tetragonal SnF$_2$ (tin difluoride) in P4$_2$/mnm was studied in PBEsol, where its energy relative to the P212121 phase equals 92.29 meV/atom.